First-principles data

Cs2RhAgH6 in P-3m1 by DFT (r2SCAN) -> conduction-band effective mass parallel to the ab plane 3.1 m0, electron effective mass along the c axis 0.92 m0
CsDyMnBr6 in P312 by r2SCAN+U+rVV10 -> conduction-band effective mass parallel to the ab plane 1.8 m0, electron effective mass along the c axis 6.3 m0
SrZnBe2F8 in C2/m by DFT (r2SCAN) -> b-axis electron effective mass 0.60 m0, effective electron mass m*e (∥ [101]) 0.62 m0, electron effective mass along a direction 4° from [10−1] 0.63 m0
C12H18CuN4O4 in P21 by r2SCAN+rVV10 -> electron effective mass along a 36 m0
CsVO(PO4) in P212121 by r2SCAN+U -> electron effective mass along the c axis 12 m0, electron effective mass along a 26 m0, b-axis electron effective mass 48 m0
Sr2Sc2O5 in C2/m by DFT (r2SCAN) -> electron effective mass at 23° from the normal to the bc plane 0.73 m0, electron effective mass along a direction 23° from [001] 0.99 m0, b-axis electron effective mass 1.2 m0
SrYb2O4 in Pnma by DFT (r2SCAN) -> b-axis electron effective mass 16 m0, electron effective mass along a 37 m0
K3Sr2TaO6 in C2/m by DFT (r2SCAN) -> electron effective mass at 13° from the normal to the ab plane 0.47 m0, conduction-band effective mass at 13° from the a axis 0.65 m0, b-axis electron effective mass 0.70 m0
TlBiSeCl2 in Cmcm by r2SCAN+rVV10 -> electron effective mass along a 0.099 m0, electron effective mass along the c axis 0.12 m0, b-axis electron effective mass 2.2 m0
RbCoCl3 in P63/mmc by r2SCAN+U+rVV10 -> conduction-band effective mass parallel to the ab plane 26 m0
C16H11Cl2NOS in P-1 by r2SCAN+rVV10 -> effective electron mass m*e (∥ [110]) 3.8 m0, electron effective mass along a direction 22° from [1−11] 17 m0, electron effective mass along a direction 19° from [1−1−1] 49 m0
Mn2TiO4 in P4322 by r2SCAN+U -> conduction-band effective mass parallel to the ab plane 6.3 m0, electron effective mass along the c axis 2.2 m0